formula  space group  system  theory  remark  result
ordered LiAlSe1.5S0.5  C2  -  hybrid DFT (HSE06)  -  density 3.146 g/cm³; mean distance to the nearest neighbour 2.360 Å; lattice constant a 12.01 Å; lattice constant b 5.818 Å; lattice constant c 5.760 Å; β of the conventional cell 117.9 °
Cu3Ti2  I4/mmm  -  HISS  -  net magnetic moment 0.4 μB per atom
FeN2  Pnnm  Zn substitutional on Fe, 1 in 8  hybrid DFT (HSE06)  -  substitution energy 0.4 eV
Ba2O2SeTeZn2  P3m1  -  DFT (PBEsol)  doubtful  mean electronic relative permittivity 6.035; long-wavelength refractive index (mean over directions) 2.457